| Compound | Space group | Case | Method | Remark | Result |
|---|---|---|---|---|---|
| Bi/Re(0001) (single adatom) | - | - | transition-state theory on PBEsol with r2SCAN+rVV10's prefactor | the same calculation in r2SCAN+rVV10 missed its lab check on barriers; only a scale, as the barrier is under 3 kT | rate per path of hopping in the easiest direction (250 °C) 9.8e+10 s⁻¹; rate per path of hopping in the easiest direction (400 °C) 1.6e+11 s⁻¹ |
| α-cristobalite SiO2(101) terminated by 4.9 non-geminal single silanol groups per nm² | - | reaction O-Co(iPr-amd)* + HCOOH → O-Co(O2CH)* + HiPr-amd (co-reactant's ligand exchange; following O-H* + Co(iPr-amd)2 → O-Co(iPr-amd)* + HiPr-amd; the grafted Co is bonded to one O and one OH of the surface; iPr-amd = N,N'-diisopropylacetamidinato), 1.63 nm² slab cell | r2SCAN+rVV10 | the reference surface isn't in its lowest form; the reference surface relaxed to a lower form | length of the new Co-O bond in the product 2.06 Å |
| metathesis reaction ZrF4 + SiCl4 → ZrClF3 + SiCl3F in the gas phase | - | - | ωB97X-D3(BJ) | - | Zr-Cl distance (new bond in the first product) 2.34 Å; Zr-Cl Mayer bond order (new bond in the first product) 1.04; Hirshfeld charge on the Zr in the first product 0.96 e; Si-F distance (new bond in the second product) 1.58 Å; Si-F Mayer bond order (new bond in the second product) 1.18; Hirshfeld charge on the Si in the second product 0.42 e |
| H in place of one Ti atom 2.2 Å below the Ti(0001) surface | - | H sits at the side of the vacancy, whose formation is included | rev-vdW-DF2 | this method missed its lab check on pure metals; magnetic, but relaxed without spin; a whole plane shifted sideways, so it may depend on the slab's size; metastable, as a structure with a displaced host atom lies over 1 eV lower | substitution energy (H taken from gaseous ½ H2, Ti returned to solid Ti) 1.17 eV; segregation energy (from the like site 4.5 Å deep, negative if this site is favored) -0.14 eV |
| bond cleavage in CH3CH2OH* yielding CH2CH2OH* and H* on the (111) facet of Rh after preadsorption of 1.9 C5H4Et per nm² | - | simulation cell of 1.57 nm² in the surface plane | rev-vdW-DF2 | this method missed its lab check on clean surfaces' barriers; it binds differently on the clean surface; the clean surface's cell may differ in width | energy of the transition state less that on the clean surface, both relative to the gas 0.29 eV |
| layered hexagonal (held flat) Al0.67Sc0.33N with C on 4.17% of the anion sites and O on 4.17% of the anion sites | - | fully relaxed, single Al32Sc16C2N44O2 SQS | HSE06 on r2SCAN+rVV10 geometries | this method missed its lab check | computed band gap (counting any defect levels) 2.34 eV |
| NbB2 | P6/mmm | Cl migration by the interstitial mechanism | r2SCAN | not checked against measurements; the real crystal is probably full of vacancies, unlike this ideal one; the small cell strains the interstitial, raising its energy; the small cell strains the saddle, raising its energy | migration barrier for diffusion in three dimensions (without zero-point energy) 0.76 eV; migration barrier for diffusion in three dimensions (with zero-point energy) 0.74 eV |
| interfacial N dangling bond backed by three Ga, with F added, in HfO2/GaN(0001) | - | 1.2 Å deep in GaN, interface 2, N-face (000-1) GaN/HfO2 | HSE06 | one site in one model; the passivant doesn't stay bonded at the defect; the defect moves or rebonds away from this site; its depth differs with its charge | net spin moment (charge state -2) 0.00 μB; length of the F atom's shortest bond, to Hf (charge state -2) 2.121 Å; intrinsic atomic orbital (IAO) charge of the F atom (charge state -2) -0.46 e |
| reaction AlH3(N(CH3)3)* → AlH2(N(CH3)3)* + H* on Mo(110) precovered with 2.3 acac per nm² | - | 1.75 nm² cell, acac: acetylacetonate | rev-vdW-DF2 | this method missed its lab check on clean surfaces' barriers; the layer has a lower arrangement that the search missed; the clean surface's cell may differ in width | energy of the transition state less that on the clean surface, both relative to the gas 0.60 eV |
| Ta(NMe2)5 adsorbed on bare GaAs(110) | - | molecular adsorption, coverage 0.74 nm⁻² | ωB97M-V//r2SCAN+rVV10 | the same calculation in r2SCAN+rVV10 missed its lab check | adsorption energy (negative if bound) -1.61 eV |
| bare α-Al2O3(0001) | - | surface Al atom (bonded to 3 O and H; 0.4 Å above the adsorbate-free surface's top heavy atom) beside intact adsorbed SiH3Cl, coverage 0.73 per nm² | HSE06 ΔSCF on r2SCAN+rVV10 geometries | its lab check passed, but had no case like this; partly dissociated, with a bond stretched by over 18%; at best metastable, as a reacted form is lower; a bond of the surface opens | core-level Al 2p3/2 binding-energy shift (relative to the substrate's own line) 0.44 eV |
| bare (111) slab of bixbyite-phase In2O3 | - | I atom (in H2ISi; bonded to Si) of reacted SiH2I2 (split into H2ISi (on O) and I (on In)), coverage = 0.56/nm2 | HSE06 ΔSCF on r2SCAN+rVV10 geometries | not checked against measurements; other products may be lower | core-level I 3d5/2 binding-energy shift (relative to I bonded to Si in gaseous SiH2I2) -0.47 eV |
| nonpolar Pbcn phase of HfO2 with 6.25% cation-site Sc and 3.12% anion-site H substitution | - | fully relaxed, single Hf30Sc2O62H2 SQS | r2SCAN+rVV10 | not checked against measurements | shortest edge of the pseudocubic cell 4.902 Å; middle edge of the pseudocubic cell 5.203 Å; longest edge of the pseudocubic cell 5.703 Å |
| P diffusion along the (21-31) twin boundary in hcp Ru | - | - | PBEsol | the same calculation in r2SCAN missed its lab check | migration barrier of the P interstitial or interstitialcy (along [-12-1-3]) 1.59 eV; migration barrier of the P interstitial or interstitialcy (in the plane, perpendicular to [-12-1-3]) 2.29 eV |
| reaction Ni(CH2CHCH2)(Cp)* → Ni(CH2CHCH)(Cp)* + H* on Al/Ni-terminated NiAl(110) precovered with 5.3 CH3 per nm² | - | simulation cell of 0.94 nm² in the surface plane | r2SCAN+rVV10//rev-vdW-DF2 | the same calculation in rev-vdW-DF2 missed its lab check on clean surfaces' barriers | activation barrier from the adsorbed reactant 1.13 eV; energy of the transition state relative to the gas-phase reactant 0.41 eV; energy of the transition state less that on the clean surface, both relative to the gas 0.19 eV |
| Ruddlesden-Popper Sr5Ti4O13 with 1 La_Sr + 1 Na_Sr in a supercell of 2 formula units | - | most stable ordering found, relaxed to zero stress, space group P1, a ≤ b in the undistorted Ruddlesden-Popper cell, single domain at 0 K, clamped lattice | r2SCAN+rVV10 with PBEsol's Born charges and ε∞ | this method missed its lab check; a very soft mode makes the permittivity uncertain along one axis; functionals disagree on whether it's polar; the cell is polar, so this may be a frozen ferroelectric's response | mean static permittivity 144; static permittivity along a 183; static permittivity along b 220; static permittivity along c 28.2 |